{"formula": "H_i in amorphous InGaZnO4 with a low mass density of 5.24 g/cm³", "case": "electron chemical potential at the CBM, ½H2 as the reservoir", "xc": "HSE06", "remark": "a learned potential made the glass; the activation energy is too high, to judge by measurements", "standard deviation across samples of the minimum formation energy plus long-range diffusion barrier, charge +1 [eV]": 0.16}